Simulation summary

When V_O + 2 H near the a-Al2O3/a-SiO2 interface (depth in a-Al2O3 = 2.6 Å, relative to interface 1) is calculated with r²SCAN (remark: one site in one model; shallow levels aren't counted; the passivant doesn't stay bonded at the defect; includes a wider rearrangement of the stack), the q(E_F = E_VBM), a-Al2O3 is 4 e and the defect charge state with the Fermi level at the conduction band edge of amorphous Al2O3 is 0.00 e.